Computed values

formula  space group  theory  result
monoclinic TlK₂RbI₄  P2/m  r2SCAN+rVV10  average on-site force constant of Rb 31 N/m; average on-site force constant of K 26 N/m; average on-site force constant of Tl 21 N/m; average on-site force constant of I 27 N/m
rhombohedral In₂FeBiO₆  R3  r2SCAN+U  average on-site force constant of Bi 194 N/m; average on-site force constant of Fe 200 N/m; average on-site force constant of In 246 N/m; average on-site force constant of O 155 N/m
tetragonal CuBa₂TeO₆  I4/mmm  r²SCAN  average on-site force constant of Ba 115 N/m; average on-site force constant of Cu 146 N/m; average on-site force constant of Te 662 N/m; average on-site force constant of O 166 N/m
K3(SeO4)F  I4/mcm  r²SCAN  average on-site force constant of K 40 N/m; average on-site force constant of Se 977 N/m; average on-site force constant of O 252 N/m; average on-site force constant of F 37 N/m
orthorhombic LaO₄N  Pcca  r2SCAN+rVV10  average on-site force constant of La 207 N/m; average on-site force constant of N 926 N/m; average on-site force constant of O 318 N/m
beta-LiVO₅P  -  r2SCAN+U  average on-site force constant of Li 48 N/m; average on-site force constant of V 514 N/m; average on-site force constant of P 984 N/m; average on-site force constant of O 335 N/m
trigonal VGaInF₆  P312  r2SCAN+U  average on-site force constant of In 23 N/m; average on-site force constant of Ga 358 N/m; average on-site force constant of V 250 N/m; average on-site force constant of F 118 N/m
tetragonal MoSnO₄  I4₁md  r²SCAN  average on-site force constant of Sn 383 N/m; average on-site force constant of Mo 400 N/m; average on-site force constant of O 209 N/m
monoclinic PdHg₂Tl₂Cl₈  C2/m  r2SCAN+rVV10  average on-site force constant of Tl 23 N/m; average on-site force constant of Hg 133 N/m; average on-site force constant of Pd 231 N/m; average on-site force constant of Cl 77 N/m
cubic GaRhFeTi  F4̄3m  r²SCAN  average on-site force constant of Ti 185 N/m; average on-site force constant of Fe 163 N/m; average on-site force constant of Rh 219 N/m; average on-site force constant of Ga 163 N/m
NbSe3  P21/m  r2SCAN+rVV10  average on-site force constant of Nb 240 N/m; average on-site force constant of Se 137 N/m
monoclinic CeSrI₄  C2/c  r2SCAN+U  average on-site force constant of Sr 39 N/m; average on-site force constant of Ce 79 N/m; average on-site force constant of I 44 N/m
Sc2Se3  Immm  r²SCAN  average on-site force constant of Sc 112 N/m; average on-site force constant of Se 104 N/m
monoclinic MoZnCa₂O₆  P2₁/c  r²SCAN  average on-site force constant of Ca 122 N/m; average on-site force constant of Zn 127 N/m; average on-site force constant of Mo 553 N/m; average on-site force constant of O 192 N/m
monoclinic NiZnF₅  C2/c  r2SCAN+U  average on-site force constant of Zn 164 N/m; average on-site force constant of Ni 477 N/m; average on-site force constant of F 133 N/m
rhombohedral HfAg₆F₁₂  R3̄  r²SCAN  average on-site force constant of Ag 92 N/m; average on-site force constant of Hf 437 N/m; average on-site force constant of F 76 N/m